Calculated properties

monoclinic hafnium oxide (P2_1/c), point defect Hf_i, charge +1, spin 1/2, about C1 symmetry, nucleus: O with 4 Hf at 2.11 to 2.25 Å, 3.35 Å from the atom with the most spin
functional: r²SCAN on HSE06 geometries
¹⁷O nuclear quadrupole coupling e²Qq/h: -0.92 MHz
N↑ − N↓ in the atom's Voronoi cell: 0.049 electrons

alpha-quartz silica (P3_221), O_i-O_i pair, charge 0, spin 1, about C1 symmetry, nucleus: O with 2 Si at 1.61 to 1.62 Å, 3.2 Å from the atom with the most spin
functional: r²SCAN on HSE06 geometries
¹⁷O nuclear quadrupole coupling e²Qq/h: -5.34 MHz
N↑ − N↓ in the atom's Voronoi cell: 0.009 electrons